Simulation summary

optB88-vdW//r²SCAN+rVV10 gives methylsilane adsorbed on methylated a-SiO2 slab modeling SiOCH, bearing 2.8 Si-CH3 groups and 1.4 OH groups per nm² (A = 1.45 nm² per cell) (remark: not checked against measurements; one patch of a glass that a learned potential made; the slab may have a lower form) a molecular adsorption energy (negative if bound) of -0.57 eV. optB88-vdW//r²SCAN+rVV10 gives tetrakis(dimethylamido)molybdenum adsorbed on a full inhibitor layer of aniline (bound by aniline → C6H6N* + ½ H2; 2.0 per nm²), less one molecule per cell, on W(110) (clean surface) (A = 1.48 nm² per cell) (remark: not checked against measurements) a molecular adsorption energy (negative if bound) of -2.42 eV. rev-vdW-DF2//r²SCAN+rVV10 predicts that benzotriazole adsorbed on amorphous Al2O3 film surface with an areal OH density of 7.2/nm² (A = 1.11 nm² per cell) (remark: not checked against measurements; includes a surface proton's move; one patch of a glass that a learned potential made; the slab has a lower form) has a molecular adsorption energy (negative if bound) of -1.42 eV. optB88-vdW//r²SCAN+rVV10 predicts that bis(cyclopentadienyl)ruthenium adsorbed on a full inhibitor layer of bis(dimethylamino)dimethylsilane (bound by SiMe2(NMe2)2 → SiC6H17N2* + ½ H2; 1.9 per nm²) on Ru(0001) (clean surface) (A = 1.57 nm² per cell) (remark: not checked against measurements) has a molecular adsorption energy (negative if bound) of -0.88 eV. r²SCAN+rVV10 predicts that tricarbonyl(2,3-dimethylbutadiene)ruthenium adsorbed on a full inhibitor layer of acetic acid (bound by AcOH → C2H3O2* + ½ H2; 5.6 per nm²) on clean TiN (100) facet (A = 1.78 nm² per cell) (remark: not checked against measurements; its electronic state is in doubt) has a molecular adsorption energy (negative if bound) of -0.46 eV. optB88-vdW//r²SCAN+rVV10 gives tricarbonyl(1,3-cyclohexadiene)ruthenium adsorbed on hydroxylated monoclinic ZrO2(-111) with 4.5 bridging OH nm⁻² (A = 1.33 nm² per cell) (remark: not checked against measurements) a molecular adsorption energy (negative if bound) of -0.90 eV. rev-vdW-DF2//r²SCAN+rVV10 gives tricarbonyl(2,3-dimethylbutadiene)ruthenium adsorbed on a full inhibitor layer of acetic acid (bound by AcOH → C2H3O2* + ½ H2; 6.7 per nm²) on Cu(111) (clean surface) (A = 1.48 nm² per cell) (remark: not checked against measurements) a molecular adsorption energy (negative if bound) of -0.37 eV. optB88-vdW//r²SCAN+rVV10 predicts that HfCl4 adsorbed on a full inhibitor layer of butanoic acid (bound by nPrCOOH + NH2* → C4H7O2* + NH3; 4.3 per nm²) on amorphous Si3N4, surface groups: 4.3 NH2/nm² + 4.3 NH/nm² (A = 1.16 nm² per cell) (remark: not checked against measurements; one patch of a glass that a learned potential made; the slab has a lower form) has a molecular adsorption energy (negative if bound) of -1.16 eV.